Computed values

Calculations on the La_{Zr}–Y_{Zr} center in m-ZrO₂ (charge -1, spin 1/2, about C1 symmetry, nucleus: Y with 7 O at 2.16 to 2.48 Å, part of the defect, 2.17 Å from the atom with the most spin) with hybrid DFT (HSE06) (remark: this charge is never the stable one; the isotropic part lacks core polarization) yield a smallest-magnitude principal component of A(⁸⁹Y) of 7.03 MHz, a ⁸⁹Y principal hyperfine coupling constant (intermediate in magnitude) of 8.30 MHz and a largest-magnitude principal value of the ⁸⁹Y hyperfine tensor of 8.83 MHz.
Calculations on the Zr_{Y}–Oᵢ center in cubic Y₂O₃ (charge 0, spin 1/2, on the Y site with 6 O at a mean 2.28 Å, about C1 symmetry, nucleus: Y with 6 O at 2.25 to 2.30 Å, 4.15 Å from the atom with the most spin) with hybrid DFT (HSE06) (remark: this charge is never the stable one; the isotropic part lacks core polarization) yield a smallest-magnitude principal component of A(⁸⁹Y) of -2.45 MHz, a ⁸⁹Y principal hyperfine coupling constant (intermediate in magnitude) of -2.51 MHz and a largest-magnitude principal value of the ⁸⁹Y hyperfine tensor of -7.07 MHz.